Simulation summary

Crystal  Symmetry  System  Functional  Remark  Result
Co2Ti4ScY  Pm  pressure: 10 GPa  DFT-r2SCAN  -  maximum first-shell bond length around titanium 2.388 angstrom; ΔV/V -8.688 %
Ti3Ni4Ge4  Immm  +1% biaxial strain in the (001) plane  DFT-r2SCAN  -  maximum first-shell bond length around titanium 2.807 angstrom; lattice strain Δd/d_0 of the (001) planes -0.623 %
Ti2V2CN3  Cmmm  +1.2% uniaxial strain along [001]  DFT-r2SCAN  -  maximum first-shell bond length around titanium 2.106 angstrom; mean lateral strain ε_lat -0.260 %
TiAl2  Cmmm  at 4.5 GPa  DFT-r2SCAN  -  maximum first-shell bond length around titanium 2.951 angstrom; ΔV/V -3.509 %
Sn3TiO8  Immm  -  DFT-HSE06  -  maximum first-shell bond length around titanium 1.996 angstrom
Ti2WHfSi4  Pmm2  pressure: 9 GPa  DFT-r2SCAN  -  maximum first-shell bond length around titanium 3.002 angstrom; ΔV/V -5.216 %
TiMo3Se6Te2  Imm2  +0.75% biaxial strain in the (010) plane  r²SCAN+D3(BJ)  -  maximum first-shell bond length around titanium 2.596 angstrom; lattice strain Δd/d_0 of the (010) planes -0.582 %
WV2Ti  Immm  (100) plane strained biaxially by -2%  DFT-r2SCAN  -  maximum first-shell bond length around titanium 3.158 angstrom; lattice strain Δd/d_0 of the (100) planes 1.960 %
TiOCl  Pmmn  -  r²SCAN+D3(BJ)  -  maximum first-shell bond length around titanium 2.071 angstrom
SnTi3O8  P2  +1.5% uniaxial strain parallel to [100]  DFT-r2SCAN  -  maximum first-shell bond length around titanium 2.157 angstrom; mean lateral strain ε_lat -0.545 %
TiSn3S4Se4  Pm  -1.5% uniaxial strain along [010]  r²SCAN+rVV10  -  maximum first-shell bond length around titanium 2.648 angstrom; mean lateral strain ε_lat 0.444 %
Ti2Cu3Ag3  Pmm2  +1.2% biaxial strain in the (001) plane  DFT-r2SCAN  -  maximum first-shell bond length around titanium 2.886 angstrom; lattice strain Δd/d_0 of the (001) planes -1.051 %
Al6W2Ti  C222  pressure: 3 GPa  DFT-r2SCAN  -  maximum first-shell bond length around titanium 2.820 angstrom; ΔV/V -1.973 %
Ag8VTi5  Cmmm  (001) plane strained biaxially by +1.2%  DFT-PBEsol  not the ground state  maximum first-shell bond length around titanium 3.283 angstrom; lattice strain Δd/d_0 of the (001) planes -0.734 %
TiMoAs2  Pmc21  -  DFT-r2SCAN  -  maximum first-shell bond length around titanium 2.947 angstrom
Al6WTi  C2/m  +1% uniaxial strain parallel to [100]  DFT-r2SCAN  -  maximum first-shell bond length around titanium 2.874 angstrom; mean lateral strain ε_lat -0.181 %
orthorhombic perovskite TiCdO3  Pnma  -  DFT-r2SCAN  -  maximum first-shell bond length around titanium 1.975 angstrom
Ti2PbBaO6  Amm2  pressure: 20 GPa  DFT-PBEsol  -  maximum first-shell bond length around titanium 1.933 angstrom; ΔV/V -10.04 %
TiAlO3  Pnma  +3% uniaxial strain along [010]  DFT-r2SCAN  -  maximum first-shell bond length around titanium 2.247 angstrom; mean lateral strain ε_lat -0.796 %
PtTi2ZrSi4  Pm  (001) plane strained biaxially by -0.8%  DFT-r2SCAN  -  maximum first-shell bond length around titanium 2.812 angstrom; lattice strain Δd/d_0 of the (001) planes 1.058 %
TiCl2  Fmm2  (010) plane strained biaxially by +1%  HSE06+D3  -  maximum first-shell bond length around titanium 2.443 angstrom; lattice strain Δd/d_0 of the (010) planes -0.406 %
Ba3ZrTi2O9  Amm2  -0.5% biaxial strain in the (001) plane  DFT-PBEsol  -  maximum first-shell bond length around titanium 2.038 angstrom; lattice strain Δd/d_0 of the (001) planes 0.371 %
B19 TiAu  Pmma  at 7.5 GPa  DFT-PBEsol  -  maximum first-shell bond length around titanium 2.880 angstrom; ΔV/V -4.417 %
Ti2NbNi3Cu3Al3  Imm2  -  DFT-r2SCAN  -  maximum first-shell bond length around titanium 2.570 angstrom
CuPtRhTi  Pmmm  pressure: 4.5 GPa  DFT-r2SCAN  -  maximum first-shell bond length around titanium 2.780 angstrom; ΔV/V -1.895 %
HfTi2CrN4  Cmmm  +0.5% uniaxial strain parallel to [010]  DFT-PBEsol  -  maximum first-shell bond length around titanium 2.131 angstrom; mean lateral strain ε_lat -0.082 %
Ti2NbCo4Ge4  Immm  -  DFT-r2SCAN  -  maximum first-shell bond length around titanium 2.756 angstrom
NiW2TiSi4  Pm  +2.4% uniaxial strain parallel to [010]  DFT-r2SCAN  -  maximum first-shell bond length around titanium 2.732 angstrom
Ti3Al7  C2/m  -2.4% biaxial strain in the (001) plane  DFT-r2SCAN  -  maximum first-shell bond length around titanium 2.882 angstrom; lattice strain Δd/d_0 of the (001) planes 1.410 %
Ti12CO3N2  Cmm2  at 10 GPa  DFT-r2SCAN  -  maximum first-shell bond length around titanium 2.077 angstrom; ΔV/V -4.402 %
TiNbMoCu  Pmmm  -  DFT-r2SCAN  -  maximum first-shell bond length around titanium 3.234 angstrom
Cu3AgTiTe4  I222  -0.8% biaxial strain in the (001) plane  DFT-r2SCAN  -  maximum first-shell bond length around titanium 3.092 angstrom; lattice strain Δd/d_0 of the (001) planes 0.834 %